reaction Ru(acac)2(CO)2* → Ru(acac)(CO)2* + acac* on Ru(0001) precovered with 3.8 NH per nm², 1.59 nm² cell, acac: acetylacetonate / RPBE//rev-vdW-DF2 (remark: any barrier to entering the layer is left out; DFT didn't follow the whole path) / energy of the transition state relative to the gas-phase reactant 1.94 eV